First-principles data

1. monoclinic P2 Pt1 S6 (C2): r2SCAN+rVV10 bulk modulus 33 GPa
2. Y4Fe2InGe4 (C2/m): r2SCAN meta-GGA Y 4d PDOS per atom integrated over occupied states 2.2, occupied Y 4d band center relative to the Fermi level -2.48 eV, Fe 3d PDOS per atom integrated over occupied states 6.7, occupied Fe 3d band center relative to the Fermi level -2.76 eV, In 5s PDOS per atom integrated over occupied states 1.1, occupied In 5s band center relative to the Fermi level -6.06 eV
3. Zr3NiAl2C (Fd-3m): r2SCAN meta-GGA reflectivity at 450 nm 44 %, reflectivity at 550 nm 51 %, reflectivity at 633 nm 56 %, reflectivity at 650 nm 57 %
4. Rb3IrO2 (Pnnm): r2SCAN+rVV10 shifted to the HSE06 gap index of refraction along a at a wavelength of 589 nm 2.05, index of refraction along b at a wavelength of 589 nm 2.10, nc(589 nm) 2.15
5. monoclinic O9 Ru1 Se3 (Cc): r2SCAN meta-GGA effective electron mass at 18° to the a direction 4.4 m_0, electron effective mass me* at 18° from the (001) normal 10 m_0, electron effective mass along the b axis 11 m_0
6. monoclinic C1 Co2 P2 Sr2 (C2/m): r2SCAN meta-GGA magnitude of CQ(Co) 34.6 MHz, maximum cobalt nuclear quadrupole resonance (NQR) frequency 7.39 MHz, principal EFG component Vzz at the C site -3.28 ×10²¹ V/m², C quadrupolar asymmetry parameter ηQ 0.14, principal EFG component Vzz at the P site 1.45 ×10²¹ V/m², P quadrupolar asymmetry parameter ηQ 0.97
7. orthorhombic Ag1 Bi2 Cu1 Se4 (Pmn21): r2SCAN+rVV10 electron effective mass m* 0.69 m_0
8. orthorhombic chlorine (Cmce): r2SCAN+rVV10 elastic tensor component C44 17.0 GPa, elastic tensor component C55 3.8 GPa, elastic tensor component C66 8.0 GPa
9. tetragonal Ba2 Ge2 Mn1 O7 (P-421m): r2SCAN+U shifted to the HSE06 gap RI at 589 nm (polarization ⊥ c) 1.76, nc(589 nm) 1.79
10. orthorhombic As1 Ca1 Sb1 Sr1 Zn1 (Cmc21): r2SCAN+rVV10 bulk modulus 46 GPa
11. trigonal Br6 Cs1 In1 Np1 (P312): r2SCAN+U principal EFG component Vzz at the Cs site 0.088 ×10²¹ V/m², Cs quadrupolar asymmetry parameter ηQ 0.00, magnitude of CQ(Cs) 0.0073 MHz, maximum cesium nuclear quadrupole resonance (NQR) frequency 0.0016 MHz, principal EFG component Vzz at the In site 1.59 ×10²¹ V/m², In quadrupolar asymmetry parameter ηQ 0.00
12. monoclinic As2 O8 Pb1 Th1 (C2/m): r2SCAN meta-GGA r2SCAN band gap without spin-orbit coupling 4.61 eV
13. trigonal Al1 F6 K1 Pd1 (P312): r2SCAN shifted to the HSE06 gap static refractive index n(0) 1.44, high-frequency relative permittivity 2.08, n at 589 nm 1.45, birefringence in the long-wavelength limit 0.046, double refraction for 589 nm light 0.052, Abbe number (νd) 52
14. BaCu (Pnma): r2SCAN meta-GGA Im ε_inter at ħω = 0.5 eV 46, Im ε_inter at ħω = 0.75 eV 43, Im ε_inter at ħω = 1 eV 30, Im ε_inter at ħω = 1.25 eV 23, Im ε_inter at ħω = 1.5 eV 16, Im ε_inter at ħω = 2 eV 10
15. Y3RhCu3 (C2/m): r2SCAN meta-GGA principal EFG component Vzz at the Rh site -8.27 ×10²¹ V/m², Rh quadrupolar asymmetry parameter ηQ 0.52
16. tetragonal Ge2 Rh4 Zn1 (P4/mmm): r2SCAN meta-GGA plasma energy ħω_p 5.95 eV, Fermi velocity vF (rms) 7.71 ×10⁵ m/s, ρλ 11.3 ×10⁻¹⁶ Ω m², lowest plasma frequency ωp 5.77 eV, maximum Drude plasma frequency 6.04 eV, resistivity–mean free path product along the best axis 10.9 ×10⁻¹⁶ Ω m²
17. monoclinic O19 Si8 Tl2 Zn2 (C2): r2SCAN meta-GGA formation energy -2.64 eV per atom
18. Mg4In5Bi2 (P-1): r2SCAN meta-GGA principal EFG component Vzz at the Bi site 40.0 ×10²¹ V/m², Bi quadrupolar asymmetry parameter ηQ 0.78, magnitude of CQ(Bi) 408 MHz, maximum bismuth nuclear quadrupole resonance (NQR) frequency 64.5 MHz
19. tetragonal Bi1 Cr1 Ge1 O6 (P42nm): r2SCAN+U maximum integrated spin magnetization within an atomic sphere 2.40 Bohr magnetons, mean spin-splitting energy over the uppermost 1 eV of the occupied bands 0.043 eV, mean spin-splitting energy over the first 1 eV of the unoccupied bands 0.020 eV, ΔE (lowest non-altermagnetic order minus lowest altermagnetic order) 0.0 meV per magnetic atom
20. orthorhombic Cu1 Ga4 Ir1 Y2 (Amm2): r2SCAN meta-GGA bulk modulus 107 GPa
21. tetragonal Al5 Ba1 Y4 (P4/mmm): r2SCAN meta-GGA Ba 5p PDOS per atom integrated over occupied states 5.9, occupied Ba 5p band center relative to the Fermi level -13.98 eV, Y 4d PDOS per atom integrated over occupied states 2.2, occupied Y 4d band center relative to the Fermi level -2.10 eV, Al 3p PDOS per atom integrated over occupied states 2.3, occupied Al 3p band center relative to the Fermi level -2.02 eV
22. hexagonal K1 Mo3 Te3 (P63/m): HSE06 hybrid DFT calculated E_gap 0.00 eV
23. tetragonal C1 Ir1 Y2 Zn1 (P4/mmm): r2SCAN meta-GGA density of states at the Fermi level with spin-orbit coupling 0.55 per eV per atom, E_coh with spin-orbit coupling 5.32 eV per atom
24. orthorhombic Al1 Cu1 La2 (Imm2): r2SCAN meta-GGA principal EFG component Vzz at the Cu site -1.72 ×10²¹ V/m², Cu quadrupolar asymmetry parameter ηQ 0.45, magnitude of CQ(Cu) 9.14 MHz, maximum copper nuclear quadrupole resonance (NQR) frequency 4.72 MHz, principal EFG component Vzz at the Al site 1.37 ×10²¹ V/m², Al quadrupolar asymmetry parameter ηQ 0.75